According to r²SCAN+rVV10 with HSE06 band edges, Fm-3m Pt(110) on Pnma YScO3(100) (remark: this method failed a lab check: a barrier's change between two metals on one substrate) has an electron Schottky barrier of 3.59 eV and a hole Schottky barrier of 2.71 eV. At the HSE06 + SOC level, In<sub>0.125</sub>Ga<sub>0.875</sub>As<sub>0.625</sub>Sb<sub>0.375</sub>/In<sub>0.0625</sub>Al<sub>0.5625</sub>Ga<sub>0.375</sub>As<sub>0.375</sub>Sb<sub>0.625</sub>, coherently strained to (001)-oriented InP shows a CBO (In<sub>0.0625</sub>Al<sub>0.5625</sub>Ga<sub>0.375</sub>As<sub>0.375</sub>Sb<sub>0.625</sub> − In<sub>0.125</sub>Ga<sub>0.875</sub>As<sub>0.625</sub>Sb<sub>0.375</sub>) of 0.688 eV, a VBO (In<sub>0.125</sub>Ga<sub>0.875</sub>As<sub>0.625</sub>Sb<sub>0.375</sub> − In<sub>0.0625</sub>Al<sub>0.5625</sub>Ga<sub>0.375</sub>As<sub>0.375</sub>Sb<sub>0.625</sub>) of 0.0582 eV, a calculated band gap E<sub>g</sub> of In<sub>0.125</sub>Ga<sub>0.875</sub>As<sub>0.625</sub>Sb<sub>0.375</sub> of 0.596 eV and a calculated band gap E<sub>g</sub> of In<sub>0.0625</sub>Al<sub>0.5625</sub>Ga<sub>0.375</sub>As<sub>0.375</sub>Sb<sub>0.625</sub> of 1.34 eV.